Calculated properties

Crystal  System  Method  Remark  Maximum possible log10 k∞ at 200 °C, k∞ in s⁻¹  Maximum possible log10 k∞ at 300 °C, k∞ in s⁻¹  Maximum possible log10 k∞ at 400 °C, k∞ in s⁻¹
gas-phase reaction Ga(allyl)Cl2 → GaCl2 + allyl  -  a collision-limit estimate on CCSD(T)//PBE0-D3(BJ)  not checked against measurements; the program warned about an electronic state  -9.7  -4.8  -1.4
gas-phase reaction Sn(NEtMe)4 → Sn(NEtMe)3 + NEtMe  -  a collision-limit estimate on ωB97M(2)//PBE0-D3(BJ)  not checked against measurements  -6.6  -1.9  1.5
gas-phase reaction PCl2(NMe2) → PCl2 + NMe2  -  a collision-limit estimate on PBE0-D3(BJ)  not checked against measurements  -12.5  -7.0  -3.1
gas-phase reaction PdMe2(cod) → PdMe2 + cod  cod: 1,5-cyclooctadiene  a collision-limit estimate on r²SCAN-D4//PBE0-D3(BJ)  not checked against measurements  0.4  3.8  6.1
gas-phase reaction AlHBr2 → AlHBr + Br  -  a collision-limit estimate on CCSD(T)//PBE0-D3(BJ)  not checked against measurements  -29.8  -21.7  -16.0
gas-phase reaction SiH2(CO) → SiH2 + CO  -  a collision-limit estimate on PBE0-D3(BJ)  not checked against measurements  1.8  4.4  6.2
the gas-phase reaction WI6 → WI5 + I  -  a collision-limit estimate on r²SCAN-D4//PBE0-D3(BJ)  not checked against measurements  9.4  10.9  12.0
gas-phase reaction Zr(MeCp)(OiPr)3 → Zr(MeCp)(OiPr)2 + OiPr  -  a collision-limit estimate on ωB97M(2)//PBE0-D3(BJ)  not checked against measurements  -30.7  -21.9  -15.7
gas-phase reaction TiCl3(NCO) → TiCl3 + NCO  -  a collision-limit estimate on PBE0-D3(BJ)  not checked against measurements  -23.6  -16.3  -11.1
gas-phase reaction ScCp2I → ScCp2 + I  -  a collision-limit estimate on ωB97M(2)//PBE0-D3(BJ)  not checked against measurements  -23.4  -16.4  -11.5
the gas-phase reaction TeCl(NMe2) → TeCl + NMe2  -  a collision-limit estimate on CCSD(T)//PBE0-D3(BJ)  not checked against measurements; spin-orbit coupling is treated only roughly  -3.5  0.3  3.0
gas-phase reaction CoCp(C2Me2)(CO) → CoCp(C2Me2) + CO  C2Me2: 2-butyne  a collision-limit estimate on ωB97M(2)//PBE0-D3(BJ)  not checked against measurements; far from the other functionals; a ground state's spin is unsure  -9.0  -4.2  -0.8
gas-phase reaction TeMe(SiMe3) → TeMe + SiMe3  -  a collision-limit estimate on ωB97M-V//PBE0-D3(BJ)  not checked against measurements; spin-orbit coupling is treated only roughly  -12.4  -7.0  -3.3
the gas-phase reaction Ru(cod)(CO)3 → Ru(cod)(CO)2 + CO  cod: 1,5-cyclooctadiene  a collision-limit estimate on PBE0-D3(BJ)  not checked against measurements  1.4  4.3  6.3
the gas-phase reaction Ir(MeCp)(chd) → Ir(chd) + MeCp  chd: 1,3-cyclohexadiene  a collision-limit estimate on ωB97M-V//PBE0-D3(BJ)  not checked against measurements  -37.1  -26.9  -19.8
gas-phase reaction [ZnCl(OH)]2 → 2 ZnCl(OH)  -  a collision-limit estimate on ωB97M(2)//PBE0-D3(BJ)  not checked against measurements  -0.7  2.6  4.9
gas-phase reaction Hf(NMe2)3(OCH2CF3) → Hf(NMe2)3 + OCH2CF3  -  a collision-limit estimate on ωB97M(2)//PBE0-D3(BJ)  not checked against measurements  -38.6  -28.3  -21.1
the gas-phase reaction SiMe3(NHiPr) → SiMe3 + NHiPr  -  a collision-limit estimate on PBE0-D3(BJ)  not checked against measurements  -25.3  -17.4  -11.9
gas-phase reaction Si(SH)4 → Si(SH)3 + SH  -  a collision-limit estimate on CCSD(T)//PBE0-D3(BJ)  not checked against measurements  -21.1  -14.3  -9.4
the gas-phase reaction GaMe2I → GaMe2 + I  -  a collision-limit estimate on PBE0-D3(BJ)  not checked against measurements  -19.8  -13.5  -9.0
gas-phase reaction Rh(EtCp)(CO)2 → Rh(CO)2 + EtCp  -  a collision-limit estimate on r²SCAN-D4//PBE0-D3(BJ)  not checked against measurements  -18.9  -11.9  -7.1
gas-phase reaction Hf(NMe2)3(OEt) → Hf(NMe2)3 + OEt  -  a collision-limit estimate on CCSD(T)//PBE0-D3(BJ)  not checked against measurements  -38.1  -28.0  -21.0
the gas-phase reaction Ti(NMe2)3(iPr-amd) → Ti(NMe2)3 + iPr-amd  iPr-amd: N,N'-diisopropylacetamidinato  a collision-limit estimate on PBE0-D3(BJ)  not checked against measurements  -18.7  -11.7  -6.8
gas-phase reaction SeCl(hmds) → SeCl + hmds  hmds: bis(trimethylsilyl)amido  a collision-limit estimate on r²SCAN-D4//PBE0-D3(BJ)  not checked against measurements  -9.2  -4.2  -0.7
gas-phase reaction Ru(vtms)(CO)4 → Ru(CO)4 + SiMe3(vinyl)  vtms: vinyltrimethylsilane  a collision-limit estimate on r²SCAN-D4//PBE0-D3(BJ)  not checked against measurements  5.6  8.2  10.0
gas-phase reaction Co(acac)(cod) → Co(cod) + acac  acac: acetylacetonato, cod: 1,5-cyclooctadiene  a collision-limit estimate on ωB97M(2)//PBE0-D3(BJ)  not checked against measurements; far from the other functionals; a ground state's spin is unsure  -21.4  -14.2  -9.1
gas-phase reaction Cu(C5Me5) → Cu + C5Me5  -  a collision-limit estimate on ωB97M-V//PBE0-D3(BJ)  not checked against measurements  -2.9  0.6  3.1
the gas-phase reaction SnCl2(OH2) → SnCl2 + H2O  -  a collision-limit estimate on r²SCAN-D4//PBE0-D3(BJ)  not checked against measurements  9.4  10.7  11.6
gas-phase reaction GaMe2(OSiH3) → GaMe2 + OSiH3  -  a collision-limit estimate on CCSD(T)//PBE0-D3(BJ)  not checked against measurements  -35.8  -26.3  -19.6
gas-phase reaction TaF(OH)4 → Ta(OH)4 + F  -  a collision-limit estimate on CCSD(T)//PBE0-D3(BJ)  not checked against measurements  -48.7  -37.0  -28.7
the gas-phase reaction Ge(NEt2)4 → Ge(NEt2)3 + NEt2  -  a collision-limit estimate on PBE0-D3(BJ)  not checked against measurements  -9.5  -4.1  -0.3
the gas-phase reaction InH3(NH3) → InH3 + NH3  -  a collision-limit estimate on CCSD(T)//PBE0-D3(BJ)  not checked against measurements  8.3  9.7  10.6